crystal & symmetry & system & method & remark & result \\
\hline
hexagonal MnVC2 & P-6m2 & - & PBEsol & - & density of states within about 0.4 eV of the Fermi energy 0.436 states/eV per atom \\
Heusler LuAu2In & - & In-site Al, 12.5% Al doping & LDA & - & density of states within about 0.4 eV of the Fermi energy 0.366 states/eV per atom \\
Ti3Rh5 & Pbam & Pd substituting for Rh (next to 6 Rh and 6 Ti), 10% Pd & PW91 & doubtful: the average over energy may be far from the value at the Fermi level itself, and can even change the other way & density of states within about 0.4 eV of the Fermi energy 0.531 states/eV per atom \\
orthorhombic Ta2NbGe6 & C222 & - & PBE & - & density of states within about 0.4 eV of the Fermi energy 0.346 states/eV per atom \\
cubic Ni3RuSi8 & Pm-3m & neutral Si vacancy defect, supercell size: 24 atoms & PBEsol & - & density of states within about 0.4 eV of the Fermi energy 0.339 states/eV per atom \\
C16 Zr2Fe & - & neutral H interstitial, supercell size: 24 atoms & LDA & - & density of states within about 0.4 eV of the Fermi energy 1.091 states/eV per atom \\
tetragonal ordered Si1.5Ge0.5C & I-4m2 & - & PBE+D3 & - & density of states within about 0.4 eV of the Fermi energy 0.192 states/eV per atom \\
hexagonal Hf3Ti2MoN6 & P-62m & - & PBE & - & density of states within about 0.4 eV of the Fermi energy 0.346 states/eV per atom \\
tetragonal LaAgSb2 & P4/nmm & neutral Sb vacancy defect (4-fold site), supercell size: 32 atoms & PBEsol & doubtful & density of states within about 0.4 eV of the Fermi energy 0.262 states/eV per atom \\
trigonal ordered PtS0.5Se1.5 & P3m1 & Se-site Sb (site 1 of 6), 1 of 18 replaced & GFN1-xTB (tight binding) & doubtful: the average over energy may be far from the value at the Fermi level itself, and can even change the other way & density of states within about 0.4 eV of the Fermi energy 0.325 states/eV per atom \\
tetragonal zirconium trialuminide & - & Al-site Hg (site 3 of 3), 8.33% Hg doping & PBE & - & density of states within about 0.4 eV of the Fermi energy 0.306 states/eV per atom \\
VO2 & I41/amd & - & LDA & - & density of states within about 0.4 eV of the Fermi energy 0.689 states/eV per atom; spin polarisation near the Fermi level 69.45 %; maximum atom-resolved spin moment 0.931 μ_B \\
trigonal ZrTaTe4 & P-3m1 & - & PBE & - & density of states within about 0.4 eV of the Fermi energy 0.489 states/eV per atom \\
Sn4As3P & Pm-3m & Sb substituting for As, 1 in 12 & PBEsol & - & density of states within about 0.4 eV of the Fermi energy 0.357 states/eV per atom \\
orthorhombic ordered Mg0.5Zn0.5 & Amm2 & - & revPBE+D3(BJ) & - & density of states within about 0.4 eV of the Fermi energy 0.292 states/eV per atom \\
trigonal PdTeSe & P3m1 & - & PBEsol & - & density of states within about 0.4 eV of the Fermi energy 0.434 states/eV per atom; ΔE_mix vs. P-3m1 PdTe2 and P-3m1 PdSe2 -4.897 meV/atom \\
trigonal PdPt3Hg2Te6 & P-3m1 & - & r2SCAN & - & density of states within about 0.4 eV of the Fermi energy 0.248 states/eV per atom; ΔE_mix vs. P-3m1 Pt2HgTe3 and P-3m1 Pd2HgTe3 5.012 meV/atom \\
MoReS2Te2 & Imm2 & N substituting for S (next to 2 Mo and 1 Re), 1 in 8 & r2SCAN & - & density of states within about 0.4 eV of the Fermi energy 0.404 states/eV per atom \\
TiNbCo4 & F-43m & Sc substituting for Nb, 1 in 4 & PBEsol & - & density of states within about 0.4 eV of the Fermi energy 1.406 states/eV per atom \\
hexagonal WVS4 & P-6m2 & - & vdW-DF-C09 & - & density of states within about 0.4 eV of the Fermi energy 0.330 states/eV per atom; spin polarisation near the Fermi level -14.97 %; maximum atom-resolved spin moment 0.578 μ_B \\
hexagonal TiFe6Ge6 & P6/mmm & Ge-site Si (site 1 of 3), 16.7% Si doping & PBE & doubtful & density of states within about 0.4 eV of the Fermi energy 0.910 states/eV per atom; spin polarisation near the Fermi level -28.34 %; total spin moment m_s of the cell 9.088 μ_B; maximum atom-resolved spin moment 1.532 μ_B \\
rhombohedral lanthanum cobaltite & - & Co-site Ni, 1 of 8 replaced & PBEsol & doubtful & density of states within about 0.4 eV of the Fermi energy 0.568 states/eV per atom; spin polarisation near the Fermi level -47.50 % \\
CsAgF3 perovskite & - & F-site O (5-fold site), 8.33% O doping & PBE & - & density of states within about 0.4 eV of the Fermi energy 0.387 states/eV per atom \\
trigonal AlGaNAs & P3m1 & Al-site Ge (4-fold site), 25% Ge doping & r2SCAN & - & density of states within about 0.4 eV of the Fermi energy 0.186 states/eV per atom \\